{"compound": "bare (0001)-oriented ruthenium surface", "system": "Co atom (bonded to 3 C and N, and to 2 Ru of the surface) of intact adsorbed Co(CO)3(NO), adsorbate coverage of 0.99 per nm²", "method": "RPBE ΔSCF on r2SCAN+rVV10 geometries", "remark": "its lab check passed, but had no case like this; partly dissociated, with a bond stretched by over 18%; its calibration, in a metal, may not carry over; less sure for a transition metal in a compound", "core-level Co 2p3/2 binding energy (from the Fermi level, calibrated to one measured line) [eV]": 779.21}
{"compound": "bare (0001)-oriented cobalt surface", "system": "surface Co atom (bonded to 9 Co, and to C of the adsorbate; 0.1 Å above the adsorbate-free surface's top heavy atom; one of 3 alike) beside reacted COS (split into CO (on Co) and S (on Co)), adsorbate coverage of 1.19 per nm²", "method": "r2SCAN ΔSCF on r2SCAN+rVV10 geometries", "remark": "its lab check passed, but had no case like this; its calibration, in a metal, may not carry over; other products may be lower; about the mean of a spin-split line", "core-level Co 2p3/2 binding energy (from the Fermi level, calibrated to one measured line) [eV]": 778.33}
{"compound": "unpassivated germanium (100) in the p(2×2) tilted-dimer structure", "system": "Co atom (bonded to 7 C, and to Ge of the surface) of intact adsorbed CoCp(CO)2, adsorbate coverage of 0.78 per nm²", "method": "HSE06 ΔSCF on r2SCAN+rVV10 geometries", "remark": "its lab check passed, but had no case like this; its calibration, in a metal, may not carry over; less sure, as electrons probably drifted into a level that the hole pulls down; less sure for a transition metal in a compound", "core-level Co 2p3/2 binding energy (from the vacuum level of the adsorbate-free surface, calibrated to one measured line) [eV]": 786.12}
{"compound": "bare (111)-oriented copper surface", "system": "Co atom (in C11H10Co2O5; bonded to 4 C, and to 3 Cu of the surface) of the adsorbed product of the step CCTBA → CO* + C11H10Co2O5* (CCTBA dissociates at its Co-C bond), adsorbate coverage of 1.14 per nm²", "method": "r2SCAN ΔSCF on r2SCAN+rVV10 geometries", "remark": "its lab check passed, but had no case like this; its calibration, in a metal, may not carry over; the product may have lower forms; less sure for a transition metal in a compound", "core-level Co 2p3/2 binding energy (from the Fermi level, calibrated to one measured line) [eV]": 779.29}
{"compound": "bare CoSi2(111), ending in a Si-Co-Si trilayer", "system": "surface Co atom (bonded to 7 Si, and to Cl of the adsorbate; 0.5 Å below the adsorbate-free surface's top heavy atom; one of 2 alike) beside intact adsorbed MoCl5, coverage 0.91 per nm²", "method": "RPBE ΔSCF on r2SCAN+rVV10 geometries", "remark": "its lab check passed, but had no case like this; its calibration, in a metal, may not carry over; at best metastable, as a reacted form is lower", "core-level Co 2p3/2 binding energy (from the Fermi level, calibrated to one measured line) [eV]": 778.32}